Computed values

reaction Ru(chd)(CO)3(g) + SiHCl3(g) → RuSi(s) + C6H6(g) + 3 CO(g) + 3 HCl(g), chd: 1,3-cyclohexadiene / ωB97M-V with measured sublimation enthalpies and rev-vdW-DF2's formation energy of the solid (remark: this method missed its lab check) / heat of reaction at 298 K (ΔH): 2.12 eV
reaction Rh(hfac)(CO)2(g) + 15/2 H2O2(g) → Rh(s) + 2 CF2O(g) + 5 CO2(g) + 7 H2O(g) + 2 HF(g), hfac: hexafluoroacetylacetonate / ωB97M(2) with measured sublimation enthalpies (remark: the same calculation in ωB97M-V missed its lab check) / heat of reaction at 298 K (ΔH): -26.12 eV
reaction Ti(CH3)Cl3(g) + [AlCl3]2(g) + 7/2 H2(g) → TiAl(s) + Al(CH3)Cl2(g) + 7 HCl(g) / ωB97M-V with measured sublimation enthalpies and rev-vdW-DF2's formation energy of the solid (remark: this method missed its lab check) / heat of reaction at 298 K (ΔH): 7.18 eV
the reaction Al(N(CH3)2)3(g) + Ir(CH2CHCH2)(CO)3(g) → IrAl(s) + 3 CH3NCH2(g) + 3/2 C2H4(g) + 3 CO(g) + H2(g) / ωB97M-V with measured sublimation enthalpies and rev-vdW-DF2's formation energy of the solid (remark: this method missed its lab check) / heat of reaction at 298 K (ΔH): 3.56 eV
reaction Co(iPr-dad)2(g) + Al(CH3)3(g) → CoAl(s) + 5 CH3CCH(g) + 4 HCN(g) + 17/2 H2(g), iPr-dad: 1,4-diisopropyl-1,4-diazabutadiene / ωB97M(2) with measured sublimation enthalpies and rev-vdW-DF2's formation energy of the solid (remark: the same calculation in ωB97M-V missed its lab check) / heat of reaction at 298 K (ΔH): 15.14 eV
formation of solid WSi2 from W(C6H6)2(g), 2 SiCl4(g) and 4 H2(g) with release of 2 C6H6(g) and 8 HCl(g) / ωB97M(2) with measured sublimation enthalpies and rev-vdW-DF2's formation energy of the solid (remark: the same calculation in ωB97M-V missed its lab check) / heat of reaction at 298 K (ΔH): 3.24 eV
reaction Mo((CH3)3CN)2Cl2(g) + 2 Zn(C2H5)2(g) → Mo(s) + 2 Zn(C2H5)Cl(g) + 2 CH3C(CH2)CH3(g) + 2 C2H4(g) + 2 H2(g) + N2(g) / ωB97M-V with measured sublimation enthalpies (remark: this method missed its lab check) / heat of reaction at 298 K (ΔH): 0.28 eV
reaction IrF6(g) + (CH3)2NNH2(g) → Ir(s) + 2 HCN(g) + 6 HF(g) / ωB97M(2) with measured sublimation enthalpies (remark: the same calculation in ωB97M-V missed its lab check) / heat of reaction at 298 K (ΔH): -5.04 eV
reaction TiBr4(g) + 13/2 [Al(CH3)2Cl]2(g) + 13/2 H2(g) → Al3Ti(s) + 26/3 Al(CH3)3(g) + 4/3 AlBr3(g) + 13 HCl(g) / ωB97M-V with measured sublimation enthalpies and rev-vdW-DF2's formation energy of the solid (remark: this method missed its lab check) / heat of reaction at 298 K (ΔH): 22.67 eV
reaction Nb(N(CH3)2)5(g) + Si2Cl6(g) + 1/2 H2(g) → NbSi2(s) + 5 HCN(g) + 5 CH4(g) + 6 HCl(g) / ωB97M-V with measured sublimation enthalpies and rev-vdW-DF2's formation energy of the solid (remark: this method missed its lab check) / heat of reaction at 298 K (ΔH): 7.01 eV
the reaction Rh(C2H4)2Cp(g) + Al(N(CH3)2)3(g) → RhAl(s) + CpH(g) + 2 CH3NCH2(g) + 2 C2H4(g) + HCN(g) + H2(g) + CH4(g) / ωB97M-V with measured sublimation enthalpies and rev-vdW-DF2's formation energy of the solid (remark: this method missed its lab check) / heat of reaction at 298 K (ΔH): 1.70 eV
reaction Ru(chd)(CO)3(g) → Ru(s) + chd(g) + 3 CO(g), chd: 1,3-cyclohexadiene / CCSD(T) with measured sublimation enthalpies / heat of reaction at 298 K (ΔH): 1.80 eV
reaction Ni(acac)2(g) + 2 SiH3CH3(g) → NiSi2(s) + 2 CH3C(O)CHCCH2(g) + 2 HCHO(g) + 5 H2(g), acac: acetylacetonate / ωB97M-V with measured sublimation enthalpies and rev-vdW-DF2's formation energy of the solid (remark: this method missed its lab check) / heat of reaction at 298 K (ΔH): 5.60 eV
reaction 2 MoOCl4(g) + 7/2 SiH3N(CH3)2(g) → MoSi2(s) + MoO2Cl2(g) + 3/2 SiCl4(g) + 7/2 CH3NCH2(g) + 7 H2(g) / ωB97M-V with measured sublimation enthalpies and rev-vdW-DF2's formation energy of the solid (remark: this method missed its lab check) / heat of reaction at 298 K (ΔH): -2.88 eV
reaction 3 RhH(PF3)4(g) + 4 SiH4(g) → Rh3Si4(s) + 12 PF3(g) + 19/2 H2(g) / ωB97M(2) with measured sublimation enthalpies and rev-vdW-DF2's formation energy of the solid (remark: the same calculation in ωB97M-V missed its lab check) / heat of reaction at 298 K (ΔH): 0.75 eV
reaction TiBr4(g) + 10/3 SiH3CH3(g) → TiSi2(s) + 4/3 SiBr3CH3(g) + 4 H2(g) + 2 CH4(g) / CCSD(T) with measured sublimation enthalpies and rev-vdW-DF2's formation energy of the solid / heat of reaction at 298 K (ΔH): -1.59 eV
the reaction 2 Ru(acac)3(g) + 12 SiH2Cl2(g) → Ru2Si3(s) + 9 SiCl2(g) + 9 C2H2(g) + 12 CO(g) + 21 H2(g) + 6 HCl(g), acac: acetylacetonate / ωB97M-V with measured sublimation enthalpies and rev-vdW-DF2's formation energy of the solid (remark: this method missed its lab check) / heat of reaction at 298 K (ΔH): 45.26 eV
the reaction 2 Ni(CH2CHCH2)Cp(g) + 4 SiHCl3(g) → Ni2Si(s) + 3 SiCl4(g) + 2 CpH(g) + 2 CH3CHCH2(g) / ωB97M-V with measured sublimation enthalpies and rev-vdW-DF2's formation energy of the solid (remark: this method missed its lab check) / heat of reaction at 298 K (ΔH): -4.79 eV
the reaction Pt(CH3)3Cp(g) + 5/2 SiH2Cl2(g) → PtSi(s) + CpH(g) + 3/2 SiCl2(g) + 3/2 C2H4(g) + 5/2 H2(g) + 2 HCl(g) / ωB97M-V with measured sublimation enthalpies and rev-vdW-DF2's formation energy of the solid (remark: this method missed its lab check) / heat of reaction at 298 K (ΔH): 1.81 eV
TiBr4(g) + 3/2 Si2H6(g) → TiSi(s) + 2 SiBr2(g) + 9/2 H2(g) / ωB97M(2) with measured sublimation enthalpies and rev-vdW-DF2's formation energy of the solid (remark: the same calculation in ωB97M-V missed its lab check) / heat of reaction at 298 K (ΔH): 2.25 eV
reaction CoCp(CO)2(g) + 2/3 Si3H8(g) → CoSi2(s) + 5/2 C2H2(g) + 2 CO(g) + 8/3 H2(g) / ωB97M(2) with measured sublimation enthalpies and rev-vdW-DF2's formation energy of the solid (remark: the same calculation in ωB97M-V missed its lab check) / heat of reaction at 298 K (ΔH): 5.63 eV
reaction TaCl5(g) + 9/2 SiH3N(CH3)2(g) → TaSi2(s) + 9/2 CH3NCH2(g) + 5/2 SiCl2(g) + 9 H2(g) / ωB97M-V with measured sublimation enthalpies and rev-vdW-DF2's formation energy of the solid (remark: this method missed its lab check) / heat of reaction at 298 K (ΔH): 7.55 eV
reaction NiCp2(g) + 1/2 Si2H6(g) → NiSi(s) + 2 CpH(g) + 1/2 H2(g) / ωB97M-V with measured sublimation enthalpies and rev-vdW-DF2's formation energy of the solid (remark: this method missed its lab check) / heat of reaction at 298 K (ΔH): -2.04 eV
reaction Ni(CH2CHCH2)Cp(g) + 23 Al(CH3)2Cl(g) → NiAl3(s) + 17/2 AlCp(g) + 23/2 Al(CH3)Cl2(g) + 71/2 H2(g) / ωB97M(2) with measured sublimation enthalpies and rev-vdW-DF2's formation energy of the solid (remark: the same calculation in ωB97M-V missed its lab check) / heat of reaction at 298 K (ΔH): 24.56 eV
gas-to-solid reaction forming one IrSi(s) from IrF6(g) and 4/5 Si2H6(g), with 3/5 SiHF3(g) and 21/5 HF(g) as by-products / CCSD(T) with measured sublimation enthalpies and rev-vdW-DF2's formation energy of the solid / heat of reaction at 298 K (ΔH): -12.11 eV
reaction 3 Ir(Me-amd)(CO)2(g) + 5/2 Si2H6(g) → Ir3Si5(s) + 3 CH3CHNCH3(g) + 3 HCN(g) + 6 CO(g) + 9 H2(g), Me-amd: N,N'-dimethylacetamidinate / ωB97M-V with measured sublimation enthalpies and rev-vdW-DF2's formation energy of the solid (remark: this method missed its lab check) / heat of reaction at 298 K (ΔH): -0.12 eV
the reaction TaCl5(g) + 5 AlI3(g) → Ta(s) + 5 AlClI2(g) + 5/2 I2(g) / ωB97M-V with measured sublimation enthalpies (remark: this method missed its lab check) / heat of reaction at 298 K (ΔH): 3.10 eV
reaction Sc(acac)3(g) + 3 [Al(CH3)2Cl]2(g) → Al3Sc(s) + 3 Al(acac)Cl2(g) + 4 CH3CCH(g) + 10 H2(g), acac: acetylacetonate / ωB97M(2) with measured sublimation enthalpies and rev-vdW-DF2's formation energy of the solid (remark: the same calculation in ωB97M-V missed its lab check) / heat of reaction at 298 K (ΔH): 12.99 eV